Computed values

Sc2Ge2Te5 [P-3m1], P-3m1 order with 14% unlike pairs
functional: LDA
computed band gap: 0.00 eV